{"compound": "triclinic C₁₄H₁₃BrN₂O₂S", "space_group": "P1̄, #2", "method": "HSE", "calculated min. direct gap [eV]": 3.75, "calculated SOC-corrected band gap [eV]": 3.71}
{"compound": "Sc2O2S", "space_group": "P63/mmc", "method": "HSE", "calculated min. direct gap [eV]": 3.78, "calculated SOC-corrected band gap [eV]": 3.16}